Calculated properties

Within r²SCAN on r²SCAN+rVV10 geometries, a free-standing (011) slab of nonpolar orthorhombic (Pbcn) ZrO₂ with 8 cation layers (orientation given for a 5.0 × 5.6 × 5.2 Å bulk cell, each surface carrying 3 adsorbed H₂O per 38 Å²) (remark: not checked against measurements; the Pbcn crystal isn't quite a minimum) is found to have a relative energy ΔE taking the bulk m-phase (P21/c) and isolated H₂O at 0 K as zero of 72.7 meV per cation.

Within PBEsol on r²SCAN+rVV10 geometries, a freestanding (1̄01)-oriented monoclinic HfO₂ (P21/c) thin film with a thickness of 8 cation layers (adsorbate density 3 H₂O/35 Å² on each face) (remark: not checked against measurements) is found to have a relative energy ΔE taking the bulk m-phase (P21/c) and isolated H₂O at 0 K as zero of -95.8 meV per cation.

Within LDA on r²SCAN+rVV10 geometries, a free-standing (100) film of 6 cation layers cut from monoclinic (P21/c) Hf0.5Zr0.5O2 (Hf and Zr in alternate planes, with 1 H2O taken up on each face per 27 Å² cell) (remark: not checked against measurements) is found to have a relative energy ΔE taking the bulk m-phase (P21/c) and isolated H₂O at 0 K as zero of 189.2 meV per cation.